Calculated properties

With DFT-PBE, we obtain for trigonal BaH2B2O3 in P31m a density of 4.24 g/cm3, an E_compound − E_competing phases of 17 meV/atom and a cohesion energy of 5.43 eV/atom.
Calculations on orthorhombic magnesium chromate in Cmcm with DFT (r2SCAN) yield a density of 3.22 g/cm3 and a cohesion energy of 5.04 eV/atom.
Calculations on trigonal cesium hexafluororhenate(IV) in P-3m1 with r²SCAN+rVV10 yield a density of 5.74 g/cm3, an E_compound − E_competing phases of -73 meV/atom and a cohesion energy of 4.49 eV/atom.
Calculations on orthorhombic Y4Ir in Pbcm with DFT (r2SCAN) yield a density of 6.27 g/cm3, an E_compound − E_competing phases of 30 meV/atom, a cohesion energy of 5.17 eV/atom and an electronic density of states at the Fermi level N(EF) of 0.79 per eV per atom.
Calculations on Li2Fe4O7 in P1 with r²SCAN+U yield a density of 4.61 g/cm3 and an E_compound − E_competing phases of 69 meV/atom.
Calculations on hexagonal LaPtBe4 in P-6m2 with DFT (r2SCAN) yield a density of 7.14 g/cm3, an E_compound − E_competing phases of 277 meV/atom, a cohesion energy of 4.37 eV/atom and an electronic density of states at the Fermi level N(EF) of 0.52 per eV per atom.
With r²SCAN+U+rVV10, we obtain for orthorhombic WMoCl6 in F222 a density of 4.23 g/cm3 and an E_compound − E_competing phases of 0 meV/atom.
With DFT-PBE, we obtain for cubic Y3Sn in Pm-3m a density of 5.67 g/cm3, a cohesion energy of 4.35 eV/atom and an electronic density of states at the Fermi level N(EF) of 1.50 per eV per atom.
Calculations on tetragonal Zr2TiPb in P42/mmc with DFT-PBE yield a density of 8.37 g/cm3, an E_compound − E_competing phases of 73 meV/atom, a cohesion energy of 5.25 eV/atom and an electronic density of states at the Fermi level N(EF) of 1.56 per eV per atom.
With DFT (r2SCAN), we obtain for orthorhombic PrMg6Pt3 in Amm2 a density of 6.85 g/cm3 and an electronic density of states at the Fermi level N(EF) of 0.43 per eV per atom.
With DFT (r2SCAN), we obtain for tetragonal CdMn3Te4 in P-4m2 a density of 5.06 g/cm3 and a cohesion energy of 3.06 eV/atom.
With DFT (r2SCAN), we obtain for rock-salt lutetium monosulfide in Fm-3m a density of 8.92 g/cm3, an E_compound − E_competing phases of -102 meV/atom, a cohesion energy of 5.71 eV/atom and an electronic density of states at the Fermi level N(EF) of 0.41 per eV per atom.